Relaxed structures from a DFT study of Si on Zr's site at the prismatic ⟨a⟩ edge dislocation in Zr (P63/mmc)

They can include metastable forms and reference structures, such as a clean host or a free molecule. Learned potentials proposed many of the starting structures, and made any amorphous part.

The defect in the dipole's cell (SiZr647), relaxed in PBEsol with the first 416 atoms held:
648
Lattice="42.8226 0 0 1.4974 33.2304 0 0 0 10.2462" pbc="T T T"
Zr 25.672 1.623 0.001
Zr 28.947 1.563 0.002
Zr 22.397 1.718 0.001
Zr 19.105 1.843 0.001
Zr 42.098 1.768 0.001
Zr 2.595 1.905 0.001
Zr 5.899 1.98 0.001
Zr 9.207 1.999 0
Zr 12.515 1.992 0
Zr 15.815 1.95 0.001
Zr 27.325 4.314 0.002
Zr 30.59 4.271 0.002
Zr 33.858 4.281 0.002
Zr 37.131 4.336 0.002
Zr 24.057 4.397 0.002
Zr 40.414 4.427 0.001
Zr 20.778 4.509 0.001
Zr 0.894 4.551 0.001
Zr 17.471 4.646 0.001
Zr 4.231 4.682 0.001
Zr 7.544 4.727 0
Zr 10.853 4.735 0
Zr 14.162 4.714 0.001
Zr 28.981 7.032 0.002
Zr 32.212 7.011 0.002
Zr 35.45 7.041 0.002
Zr 25.745 7.098 0.002
Zr 38.702 7.116 0.001
Zr 22.488 7.199 0.002
Zr 41.988 7.227 0.001
Zr 19.185 7.325 0.002
Zr 2.51 7.369 0
Zr 5.886 7.537 -0.001
Zr 15.815 7.493 0.002
Zr 9.193 7.571 0
Zr 12.492 7.559 0
Zr 27.467 9.833 0.002
Zr 30.615 9.784 0.002
Zr 33.768 9.786 0.002
Zr 36.917 9.84 0.002
Zr 24.33 9.92 0.002
Zr 40.05 9.937 0.001
Zr 21.213 10.041 0.002
Zr 43.151 10.082 0
Zr 18.153 10.219 0.001
Zr 3.355 10.304 0
Zr 6.324 10.525 0
Zr 15.158 10.459 0
Zr 9.267 10.57 -0.001
Zr 12.204 10.558 0.001
Zr 29.077 12.608 0.002
Zr 25.98 12.685 0.002
Zr 22.896 12.801 0.002
Zr 19.847 12.976 0.001
Zr 4.687 13.236 0
Zr 16.818 13.181 0.001
Zr 7.727 13.33 0
Zr 10.751 13.344 0
Zr 13.777 13.309 0.001
Zr 24.507 15.57 0.001
Zr 21.46 15.733 0.001
Zr 18.414 15.911 0.001
Zr 15.351 16.044 0
Zr 6.154 16.076 0
Zr 9.221 16.135 0
Zr 12.281 16.124 0
Zr 23.054 18.491 0.001
Zr 19.999 18.65 0.001
Zr 16.923 18.771 0
Zr 7.654 18.88 0
Zr 10.747 18.906 0
Zr 13.839 18.861 0
Zr 21.606 21.376 0
Zr 18.519 21.497 0
Zr 12.302 21.647 0
Zr 15.416 21.59 0
Zr 9.18 21.653 0
Zr 23.232 24.093 0
Zr 20.145 24.205 0
Zr 17.028 24.303 0
Zr 7.579 24.374 0
Zr 10.735 24.395 0
Zr 13.888 24.37 0
Zr 22.065 26.892 0
Zr 18.805 26.991 0
Zr 5.873 27.066 0.001
Zr 9.109 27.109 0
Zr 12.341 27.111 0
Zr 15.57 27.069 0
Zr 23.828 29.511 0.001
Zr 20.538 29.638 0
Zr 17.263 29.738 0
Zr 7.441 29.791 0
Zr 10.717 29.817 0
Zr 13.992 29.8 0
Zr 25.501 32.178 0.001
Zr 22.217 32.285 0.001
Zr 2.478 32.367 0.001
Zr 18.929 32.405 0.001
Zr 5.774 32.464 0.001
Zr 9.064 32.509 0
Zr 12.359 32.514 0
Zr 15.648 32.483 0.001
Zr 27.29 0.741 2.563
Zr 24.01 0.812 2.562
Zr 20.722 0.927 2.562
Zr 0.959 1.019 2.562
Zr 17.437 1.04 2.562
Zr 4.252 1.104 2.562
Zr 7.548 1.144 2.562
Zr 10.858 1.146 2.562
Zr 14.158 1.115 2.562
Zr 28.945 3.427 2.563
Zr 32.221 3.416 2.563
Zr 35.497 3.45 2.563
Zr 25.674 3.481 2.563
Zr 38.778 3.525 2.563
Zr 22.4 3.577 2.563
Zr 42.074 3.641 2.563
Zr 19.111 3.702 2.562
Zr 2.565 3.772 2.562
Zr 5.868 3.815 2.562
Zr 9.192 3.811 2.562
Zr 12.52 3.81 2.562
Zr 15.829 3.793 2.562
Zr 30.59 6.118 2.563
Zr 33.822 6.127 2.563
Zr 24.126 6.227 2.563
Zr 27.36 6.154 2.563
Zr 37.06 6.177 2.563
Zr 20.871 6.325 2.563
Zr 40.314 6.259 2.563
Zr 0.78 6.364 2.562
Zr 4.149 6.444 2.561
Zr 7.514 6.436 2.561
Zr 10.855 6.436 2.562
Zr 14.204 6.439 2.563
Zr 17.565 6.43 2.563
Zr 32.183 8.837 2.564
Zr 25.886 8.916 2.563
Zr 29.029 8.854 2.564
Zr 35.339 8.866 2.564
Zr 38.481 8.937 2.563
Zr 22.765 9.011 2.563
Zr 41.598 9.038 2.562
Zr 19.672 9.122 2.563
Zr 1.852 9.156 2.561
Zr 7.788 9.242 2.561
Zr 10.742 9.245 2.56
Zr 13.693 9.245 2.559
Zr 4.849 9.253 2.56
Zr 16.643 9.253 2.563
Zr 27.494 11.63 2.563
Zr 30.61 11.58 2.564
Zr 24.39 11.719 2.563
Zr 21.299 11.835 2.563
Zr 3.256 12.031 2.561
Zr 18.245 11.991 2.562
Zr 6.252 12.135 2.561
Zr 9.245 12.12 2.561
Zr 12.247 12.128 2.562
Zr 15.234 12.129 2.562
Zr 25.983 14.445 2.563
Zr 22.905 14.56 2.562
Zr 19.847 14.716 2.562
Zr 4.686 14.91 2.562
Zr 16.806 14.877 2.562
Zr 7.721 14.977 2.562
Zr 10.741 14.984 2.562
Zr 13.764 14.97 2.562
Zr 24.488 17.296 2.563
Zr 21.44 17.472 2.562
Zr 18.396 17.64 2.562
Zr 6.146 17.778 2.561
Zr 9.209 17.829 2.561
Zr 12.265 17.821 2.561
Zr 15.333 17.754 2.562
Zr 23.052 20.226 2.562
Zr 20.008 20.408 2.561
Zr 16.929 20.532 2.562
Zr 7.631 20.631 2.562
Zr 13.832 20.615 2.561
Zr 10.731 20.654 2.562
Zr 21.695 23.168 2.561
Zr 18.584 23.295 2.561
Zr 12.303 23.443 2.561
Zr 15.45 23.387 2.561
Zr 9.15 23.45 2.561
Zr 23.76 25.888 2.561
Zr 20.449 26.014 2.561
Zr 17.187 26.119 2.561
Zr 7.483 26.199 2.562
Zr 10.718 26.221 2.562
Zr 13.95 26.192 2.561
Zr 22.161 28.705 2.562
Zr 18.88 28.819 2.561
Zr 5.808 28.908 2.562
Zr 15.611 28.906 2.561
Zr 9.079 28.956 2.562
Zr 12.346 28.957 2.561
Zr 27.125 31.271 2.563
Zr 23.836 31.37 2.562
Zr 20.542 31.496 2.562
Zr 4.143 31.59 2.562
Zr 17.265 31.596 2.562
Zr 7.425 31.656 2.562
Zr 10.708 31.683 2.562
Zr 13.991 31.662 2.562
Zr 25.672 1.623 5.125
Zr 28.947 1.563 5.125
Zr 22.397 1.718 5.124
Zr 19.105 1.843 5.124
Zr 42.098 1.768 5.124
Zr 2.595 1.905 5.124
Zr 5.899 1.98 5.124
Zr 9.207 1.999 5.123
Zr 12.515 1.992 5.123
Zr 15.815 1.95 5.124
Zr 27.325 4.314 5.125
Zr 30.59 4.271 5.125
Zr 33.857 4.28 5.125
Zr 37.131 4.336 5.125
Zr 24.057 4.397 5.125
Zr 40.414 4.427 5.124
Zr 20.778 4.509 5.124
Zr 0.894 4.551 5.124
Zr 17.471 4.646 5.124
Zr 4.231 4.682 5.124
Zr 7.544 4.728 5.123
Zr 10.853 4.735 5.123
Zr 14.162 4.714 5.124
Zr 28.981 7.032 5.125
Zr 32.212 7.011 5.125
Zr 35.45 7.041 5.125
Zr 25.745 7.098 5.125
Zr 38.702 7.116 5.125
Zr 22.489 7.199 5.125
Zr 41.988 7.227 5.124
Zr 19.185 7.325 5.125
Zr 2.51 7.369 5.123
Zr 5.886 7.537 5.122
Zr 15.815 7.493 5.125
Zr 9.193 7.571 5.123
Zr 12.492 7.559 5.123
Zr 27.467 9.833 5.125
Zr 30.615 9.784 5.125
Zr 33.768 9.786 5.125
Zr 36.917 9.84 5.125
Zr 24.33 9.92 5.125
Zr 40.05 9.937 5.124
Zr 21.213 10.041 5.125
Zr 43.151 10.082 5.123
Zr 18.153 10.219 5.124
Zr 3.355 10.304 5.123
Zr 6.324 10.525 5.123
Zr 15.158 10.459 5.123
Zr 9.267 10.57 5.123
Zr 12.204 10.558 5.124
Zr 29.077 12.608 5.125
Zr 25.98 12.685 5.125
Zr 22.896 12.801 5.125
Zr 19.847 12.975 5.125
Zr 4.687 13.236 5.123
Zr 16.818 13.181 5.124
Zr 7.727 13.33 5.123
Zr 10.75 13.344 5.123
Zr 13.776 13.309 5.124
Zr 24.507 15.57 5.124
Zr 21.46 15.733 5.124
Zr 18.414 15.911 5.124
Zr 15.351 16.044 5.124
Zr 6.154 16.076 5.123
Zr 9.221 16.135 5.123
Zr 12.281 16.124 5.123
Zr 23.054 18.491 5.124
Zr 19.999 18.65 5.124
Zr 16.923 18.771 5.124
Zr 7.654 18.88 5.123
Zr 10.747 18.906 5.123
Zr 13.839 18.861 5.123
Zr 21.606 21.376 5.123
Zr 18.519 21.497 5.123
Zr 12.302 21.647 5.123
Zr 15.416 21.59 5.123
Zr 9.18 21.653 5.123
Zr 23.232 24.093 5.123
Zr 20.145 24.205 5.123
Zr 17.028 24.303 5.123
Zr 7.579 24.374 5.123
Zr 10.735 24.395 5.123
Zr 13.888 24.37 5.123
Zr 22.065 26.892 5.123
Zr 18.805 26.991 5.123
Zr 5.873 27.066 5.124
Zr 9.109 27.109 5.123
Zr 12.341 27.111 5.123
Zr 15.57 27.069 5.123
Zr 23.828 29.511 5.124
Zr 20.538 29.638 5.123
Zr 17.263 29.738 5.123
Zr 7.441 29.791 5.123
Zr 10.717 29.817 5.123
Zr 13.992 29.8 5.123
Zr 25.501 32.178 5.124
Zr 22.217 32.285 5.124
Zr 2.478 32.367 5.124
Zr 18.929 32.405 5.124
Zr 5.774 32.464 5.124
Zr 9.064 32.509 5.124
Zr 12.359 32.514 5.123
Zr 15.648 32.483 5.124
Zr 27.29 0.741 7.686
Zr 24.01 0.812 7.685
Zr 20.722 0.927 7.685
Zr 0.959 1.019 7.685
Zr 17.437 1.04 7.685
Zr 4.252 1.104 7.685
Zr 7.547 1.144 7.685
Zr 10.857 1.146 7.685
Zr 14.158 1.115 7.685
Zr 28.945 3.427 7.686
Zr 32.221 3.416 7.686
Zr 35.497 3.45 7.686
Zr 25.674 3.481 7.686
Zr 38.778 3.526 7.686
Zr 22.4 3.577 7.686
Zr 42.074 3.641 7.686
Zr 19.111 3.702 7.685
Zr 2.565 3.772 7.686
Zr 5.868 3.815 7.685
Zr 9.192 3.811 7.685
Zr 12.52 3.81 7.685
Zr 15.829 3.793 7.685
Zr 30.59 6.118 7.686
Zr 33.822 6.127 7.686
Zr 24.126 6.227 7.686
Zr 27.36 6.154 7.686
Zr 37.06 6.177 7.686
Zr 20.871 6.325 7.686
Zr 40.314 6.259 7.686
Zr 0.78 6.364 7.685
Zr 4.149 6.444 7.684
Zr 7.513 6.436 7.684
Zr 10.855 6.436 7.685
Zr 14.203 6.439 7.686
Zr 17.565 6.43 7.686
Zr 32.183 8.837 7.687
Zr 25.886 8.916 7.686
Zr 29.029 8.854 7.687
Zr 35.339 8.866 7.687
Zr 38.481 8.937 7.686
Zr 22.765 9.011 7.686
Zr 41.598 9.038 7.685
Zr 19.672 9.122 7.686
Zr 1.852 9.156 7.684
Zr 7.788 9.242 7.684
Zr 10.742 9.245 7.683
Zr 13.693 9.245 7.682
Zr 4.849 9.253 7.683
Zr 16.643 9.253 7.686
Zr 27.495 11.63 7.686
Zr 30.61 11.58 7.687
Zr 24.39 11.719 7.686
Zr 21.299 11.835 7.686
Zr 3.256 12.031 7.684
Zr 18.245 11.991 7.685
Zr 6.252 12.135 7.684
Zr 9.245 12.12 7.684
Zr 12.247 12.129 7.685
Zr 15.234 12.129 7.685
Zr 25.983 14.445 7.686
Zr 22.905 14.56 7.686
Zr 19.847 14.716 7.685
Zr 4.686 14.91 7.685
Zr 16.806 14.877 7.685
Zr 7.721 14.977 7.685
Zr 10.741 14.984 7.685
Zr 13.764 14.969 7.685
Zr 24.488 17.296 7.686
Zr 21.44 17.472 7.685
Zr 18.396 17.64 7.685
Zr 6.146 17.778 7.684
Zr 9.209 17.829 7.684
Zr 12.265 17.821 7.684
Zr 15.333 17.754 7.685
Zr 23.052 20.226 7.685
Zr 20.008 20.408 7.684
Zr 16.929 20.532 7.684
Zr 7.631 20.631 7.685
Zr 13.832 20.615 7.684
Zr 10.731 20.654 7.685
Zr 21.695 23.168 7.684
Zr 18.584 23.295 7.684
Zr 12.303 23.443 7.684
Zr 15.45 23.387 7.684
Zr 9.15 23.45 7.684
Zr 23.76 25.888 7.684
Zr 20.449 26.014 7.684
Zr 17.187 26.119 7.684
Zr 7.483 26.199 7.685
Zr 10.719 26.221 7.684
Zr 13.95 26.192 7.684
Zr 22.161 28.705 7.685
Zr 18.88 28.819 7.685
Zr 5.808 28.908 7.685
Zr 15.611 28.906 7.684
Zr 9.079 28.956 7.684
Zr 12.346 28.957 7.685
Zr 27.125 31.271 7.686
Zr 23.836 31.37 7.685
Zr 20.542 31.496 7.685
Zr 4.143 31.59 7.685
Zr 17.265 31.596 7.685
Zr 7.425 31.656 7.685
Zr 10.708 31.683 7.685
Zr 13.991 31.662 7.685
Zr 32.229 1.548 0.003
Zr 35.512 1.583 0.001
Zr 38.796 1.656 0.001
Zr 32.179 12.585 0.002
Zr 35.277 12.609 0.002
Zr 38.37 12.695 0.002
Zr 41.442 12.835 0.001
Zr 1.663 13.026 0
Zr 30.638 15.408 0.005
Zr 27.57 15.466 0.003
Zr 36.755 15.469 0.001
Zr 39.81 15.597 0
Zr 42.87 15.752 0.003
Zr 3.087 15.95 0.002
Zr 26.095 18.342 0.002
Zr 29.139 18.254 0
Zr 35.197 18.295 0.015
Zr 38.209 18.358 0.02
Zr 4.568 18.8 -0.001
Zr 30.667 21.083 0.005
Zr 24.655 21.221 0.001
Zr 2.961 21.516 0
Zr 6.066 21.606 0.001
Zr 26.292 23.97 0.005
Zr 29.279 23.969 0.025
Zr 32.252 23.994 0.014
Zr 35.181 23.961 0.031
Zr 41.033 24.063 0.011
Zr 1.301 24.211 0.005
Zr 4.431 24.312 0.002
Zr 25.358 26.789 0.001
Zr 28.69 26.777 -0.001
Zr 35.375 26.77 0.006
Zr 38.713 26.772 0.017
Zr 42.116 26.857 0.004
Zr 2.604 26.985 0.002
Zr 27.097 29.431 -0.001
Zr 30.39 29.419 0
Zr 33.728 29.405 0.009
Zr 40.348 29.451 0.004
Zr 43.669 29.594 0.003
Zr 4.154 29.719 0.001
Zr 28.773 32.113 0.001
Zr 32.076 32.076 0.002
Zr 35.383 32.088 0.001
Zr 38.68 32.135 0.001
Zr 41.971 32.22 0.002
Zr 36.669 21.244 0.119
Zr 30.583 0.714 2.563
Zr 33.881 0.724 2.563
Zr 37.166 0.775 2.563
Zr 40.46 0.874 2.563
Zr 33.732 11.586 2.563
Zr 36.85 11.643 2.563
Zr 39.955 11.741 2.562
Zr 43.038 11.871 2.562
Zr 32.169 14.34 2.563
Zr 29.074 14.368 2.563
Zr 35.255 14.364 2.563
Zr 38.343 14.459 2.563
Zr 41.413 14.59 2.562
Zr 1.652 14.74 2.562
Zr 30.635 17.125 2.563
Zr 33.695 17.111 2.562
Zr 27.562 17.189 2.563
Zr 36.756 17.196 2.563
Zr 39.825 17.317 2.562
Zr 42.879 17.481 2.562
Zr 3.091 17.667 2.562
Zr 29.16 19.933 2.562
Zr 32.202 19.893 2.563
Zr 35.234 19.998 2.563
Zr 26.104 20.051 2.562
Zr 38.213 20.105 2.563
Zr 41.257 20.195 2.562
Zr 1.464 20.426 2.563
Zr 4.537 20.561 2.562
Zr 30.859 22.691 2.563
Zr 33.919 22.705 2.563
Zr 27.826 22.779 2.562
Si 36.687 22.78 2.562
Zr 39.452 22.857 2.565
Zr 24.78 22.987 2.562
Zr 42.543 23.164 2.564
Zr 2.842 23.316 2.563
Zr 5.993 23.407 2.562
Zr 36.911 25.6 2.565
Zr 27.094 25.736 2.561
Zr 30.389 25.688 2.562
Zr 33.631 25.722 2.564
Zr 40.36 25.828 2.563
Zr 43.745 26.02 2.563
Zr 4.221 26.133 2.562
Zr 28.758 28.515 2.563
Zr 32.048 28.518 2.563
Zr 35.395 28.498 2.564
Zr 38.664 28.534 2.563
Zr 25.465 28.576 2.562
Zr 42.018 28.677 2.563
Zr 2.518 28.82 2.562
Zr 30.415 31.243 2.563
Zr 33.736 31.233 2.563
Zr 37.039 31.249 2.563
Zr 40.333 31.323 2.563
Zr 43.66 31.475 2.562
Zr 36.671 21.244 5.004
Zr 32.229 1.547 5.124
Zr 35.512 1.582 5.126
Zr 38.796 1.656 5.125
Zr 32.179 12.585 5.125
Zr 35.277 12.609 5.124
Zr 38.37 12.695 5.123
Zr 41.442 12.835 5.123
Zr 1.663 13.026 5.123
Zr 30.638 15.408 5.122
Zr 33.707 15.42 5.129
Zr 27.57 15.466 5.123
Zr 36.755 15.469 5.125
Zr 39.811 15.597 5.125
Zr 42.87 15.751 5.122
Zr 3.087 15.95 5.123
Zr 32.164 18.228 5.128
Zr 26.095 18.342 5.124
Zr 29.139 18.254 5.125
Zr 35.197 18.293 5.109
Zr 38.209 18.357 5.106
Zr 41.274 18.469 5.127
Zr 1.494 18.671 5.127
Zr 4.568 18.8 5.123
Zr 27.675 21.098 5.126
Zr 30.667 21.083 5.121
Zr 33.648 21.081 5.129
Zr 24.655 21.221 5.124
Zr 42.705 21.373 5.13
Zr 2.961 21.516 5.125
Zr 6.066 21.606 5.123
Zr 26.292 23.97 5.12
Zr 29.279 23.969 5.101
Zr 32.252 23.994 5.112
Zr 35.181 23.961 5.097
Zr 38.093 23.977 5.141
Zr 41.034 24.063 5.117
Zr 1.301 24.211 5.122
Zr 4.431 24.312 5.122
Zr 25.358 26.789 5.123
Zr 28.69 26.777 5.124
Zr 32.016 26.798 5.13
Zr 35.374 26.77 5.123
Zr 38.712 26.773 5.11
Zr 42.116 26.858 5.122
Zr 2.604 26.985 5.123
Zr 27.097 29.431 5.127
Zr 30.39 29.419 5.127
Zr 33.727 29.404 5.118
Zr 37.052 29.425 5.131
Zr 40.348 29.451 5.122
Zr 43.67 29.595 5.123
Zr 4.154 29.719 5.123
Zr 28.773 32.113 5.125
Zr 32.075 32.076 5.124
Zr 35.383 32.088 5.125
Zr 38.68 32.135 5.125
Zr 41.971 32.219 5.124
Zr 39.694 21.154 5.151
Zr 30.583 0.712 7.686
Zr 33.875 0.723 7.686
Zr 37.168 0.775 7.686
Zr 40.462 0.875 7.686
Zr 33.73 11.584 7.686
Zr 36.85 11.636 7.686
Zr 39.957 11.737 7.685
Zr 43.039 11.87 7.684
Zr 32.164 14.339 7.687
Zr 29.072 14.366 7.686
Zr 35.255 14.358 7.686
Zr 38.347 14.449 7.686
Zr 41.417 14.585 7.686
Zr 1.653 14.737 7.685
Zr 30.632 17.111 7.686
Zr 33.709 17.122 7.686
Zr 27.558 17.181 7.686
Zr 36.758 17.175 7.686
Zr 39.809 17.311 7.686
Zr 42.875 17.467 7.685
Zr 3.093 17.661 7.685
Zr 29.14 19.929 7.686
Zr 32.176 19.893 7.686
Zr 35.233 19.935 7.685
Zr 26.095 20.047 7.685
Zr 38.194 19.992 7.686
Zr 41.272 20.188 7.685
Zr 1.478 20.426 7.686
Zr 4.541 20.559 7.685
Zr 30.759 22.672 7.686
Zr 33.689 22.673 7.688
Zr 36.628 22.698 7.683
Zr 27.797 22.785 7.684
Zr 39.573 22.895 7.687
Zr 24.775 22.991 7.685
Zr 42.574 23.176 7.687
Zr 2.857 23.321 7.686
Zr 5.997 23.407 7.685
Zr 27.092 25.737 7.684
Zr 30.421 25.659 7.686
Zr 33.702 25.658 7.687
Zr 37.001 25.697 7.688
Zr 40.364 25.842 7.686
Zr 43.758 26.025 7.686
Zr 4.227 26.135 7.685
Zr 28.769 28.501 7.686
Zr 32.07 28.501 7.686
Zr 35.373 28.492 7.687
Zr 38.694 28.537 7.686
Zr 25.465 28.571 7.685
Zr 42.03 28.684 7.686
Zr 2.52 28.822 7.686
Zr 30.417 31.237 7.686
Zr 33.732 31.223 7.686
Zr 37.038 31.256 7.686
Zr 40.337 31.326 7.686
Zr 43.663 31.477 7.686
Zr 33.707 15.42 10.243
Zr 32.163 18.228 10.244
Zr 41.275 18.469 10.243
Zr 1.494 18.671 10.244
Zr 27.675 21.098 10.244
Zr 33.647 21.08 10.245
Zr 39.694 21.154 10.221
Zr 42.705 21.373 10.242
Zr 38.092 23.974 10.239
Zr 32.017 26.798 10.242
Zr 37.052 29.425 10.241
